Calculated properties

Within LAK on r2SCAN geometries, an In atom (bonded to 6 O at 2.13 to 2.35 Å) in InGaZnO4 (amorphous, quench rate = 270 K/ps) (defect-free, quenched sample 5) (remark: such values missed their lab check, which had only other elements; a learned potential made the glass; the sign means little, as η is near 1) is found to have a ¹¹⁵In NQCC (C_Q) of -93 MHz.